Computed values

With r2SCAN+SOC, we obtain for nickel germanide (Ni5Ge) (#67) a magnetic anisotropy constant of 0.20 MJ/m³ and a magnetic anisotropy energy of 0.020 meV per magnetic atom. Calculations on Ca2Pt2Au intermetallic (#71) with r²SCAN yield a field gradient Vzz (Au) of 32.4 ×10²¹ V/m², a field gradient's asymmetry (Au) of 0.62, a quadrupole coupling size (Au) of 428 MHz and a highest NQR line (Au) of 227 MHz. With r2SCAN+SOC, we obtain for VFe2Pd5 (Pbam) a magnetic anisotropy constant of 0.14 MJ/m³, a magnetic anisotropy energy of 0.033 meV per magnetic atom, a magnetic anisotropy field of 0.68 T, a magnetic hardness parameter of 0.81 and a bound on the energy product of 53 kJ/m³. Calculations on Au-197 Moessbauer spectrometry of calcium cobalt gold nitride (Ca2CoAuN) (#123) with r²SCAN yield a quadrupole splitting (Au) of -0.72 mm/s, a field gradient Vzz (Au) of -6.82 ×10²¹ V/m² and a field gradient's asymmetry (Au) of 0.00. Calculations on zinc on the potassium site in K4ZnAs2 (potassium zinc arsenide) (R-3m) (site 6c at 0 0 0.38) with r2SCAN+rVV10 with HSE06 band edges (remark: further charges may be stable) yield a unpaired electrons (charge +1) of 0.00 and a unpaired electrons (charge 0) of 1. Calculations on Cd3Zn2TeSe4 (#44) with r2SCAN+rVV10 and r2SCAN yield a hole polaron mass of 0.65 m_e. Calculations on ScPd2Au intermetallic (#123) with r²SCAN yield a field gradient Vzz (Au) of -12.3 ×10²¹ V/m², a field gradient's asymmetry (Au) of 0.00, a quadrupole coupling size (Au) of 162 MHz and a highest NQR line (Au) of 81.1 MHz. With r²SCAN, we obtain for melt-quenched amorphous Se0.61Te0.24As0.15 a static dielectric constant of 13.149. With r²SCAN, we obtain for Hg3TeO6 (#206) a field gradient Vzz (Hg) of -56.1 ×10²¹ V/m², a field gradient's asymmetry (Hg) of 0.08, a quadrupole coupling size (Hg) of 525 MHz and a highest NQR line (Hg) of 263 MHz. Calculations on Ba8RhPd2 intermetallic (#12) with r2SCAN+rVV10 yield a resistivity times mean free path along worst axis of 106 ×10⁻¹⁶ Ω m². With DD-RSH-CAM, we obtain for S on F's site in TbSF (P4/nmm) (remark: 4f levels left out) a transition level above valence band (+1/-1) of 1.20 eV and a transition level below conduction band (+1/-1) of 1.43 eV. Calculations on Fd-3m LiGa(100) on Pn-3m SiC2N4(100) with r2SCAN+rVV10 yield an interface dipole of 0.07 eV. Calculations on V2Rh3Pt3 (P-6m2) with r2SCAN+SOC yield a magnetic anisotropy constant of 2.04 MJ/m³ and a magnetic anisotropy energy of 1.4 meV per magnetic atom. Calculations on a Ge-on-Hf antisite defect (Ge_Hf) in Hf3GeO8 (#215) (in the growth that favours it most) with r2SCAN with HSE06 band edges yield a formation energy with Fermi level at valence band top (charge +1) of 0.56 eV, a formation energy with Fermi level at valence band top (charge 0) of 1.48 eV, a formation energy with Fermi level at valence band top (charge -1) of 5.99 eV and a formation energy with Fermi level at valence band top (charge -2) of 9.56 eV. With r2SCAN with HSE06 band edges, we obtain for Nb on Ti's site in PbTiO3 (C2/c) (site 4e at 0 0.7 0.25) a transition level above valence band (+1/0) of 3.28 eV and a transition level below conduction band (+1/0) of 0.57 eV. Calculations on Co4GaAl3 intermetallic (#47) with r²SCAN yield a lowest plasmon of 19.17 eV and a width of hyperbolic range of 0.00 eV. With r²SCAN, we obtain for the 197Au Mössbauer spectrum of Pd5Ag2Au2 (P-1) a quadrupole splitting (Au) of -0.22 mm/s, a field gradient Vzz (Au) of -1.92 ×10²¹ V/m² and a field gradient's asymmetry (Au) of 0.67. Calculations on nickel palladium telluride (NiPd2Te2) (#72) with r²SCAN yield a lowest plasmon of 16.25 eV. Calculations on barium tin sulfide (BaSnS2) (#14) with r2SCAN+SOC yield a undoped conductivity over relaxation time (best conducting, 900 K) of 3.6e-05 ×10¹⁸ per Ω m s, a undoped conductivity over relaxation time (second, 900 K) of 2.1e-05 ×10¹⁸ per Ω m s and a undoped conductivity over relaxation time (third, 900 K) of 1.8e-05 ×10¹⁸ per Ω m s. Calculations on FePt6In (P4/mmm) with r2SCAN+SOC yield an orbital moments (spins along a, Fe) of 0.049 μB and an orbital moments (spins along b, Fe) of 0.064 μB. With r²SCAN, we obtain for Sr3Ca2Au2 intermetallic (#12) a states at Fermi level of 0.73 per eV per atom and an unenhanced Sommerfeld coefficient of 12.04 mJ/(mol K²). Calculations on Co incorporated on the Mg sublattice (Co_Mg) in magnesium cadmium oxide (Mg5CdO6) (#12) (site 2a at 0 0 0) with r2SCAN with HSE06 band edges yield a transition level below conduction band (0/-1) of 0.28 eV. With r²SCAN, we obtain for Au-197 Moessbauer spectrometry of HfTiAu intermetallic (#129) a quadrupole splitting (Au) of -1.99 mm/s, a field gradient Vzz (Au) of -18.8 ×10²¹ V/m² and a field gradient's asymmetry (Au) of 0.00. Calculations on CaFe2O4-type strontium yttrium oxide with r²SCAN yield a hole Frohlich coupling of 5.09 and a hole polaron binding of 348 meV.